Crystal & Case & Method & Remark & Carbon 1s ionisation energy referred to the adsorbate-free surface's vacuum level after calibration against a single measured line [eV] \\
\hline
SiO$_2$(101) (α-cristobalite, single SiOH: 4.9 nm⁻²) & C atom (in C4H8O; bonded to H, O and C, and to O of the surface) of reacted butanal (turned into C4H9O2 (with OH from the slab, on Si)), coverage 0.61 per nm² & PBEsol ΔSCF on r2SCAN+rVV10 geometries & its lab check passed, but had no case like this; other products may be lower & 293.54 \\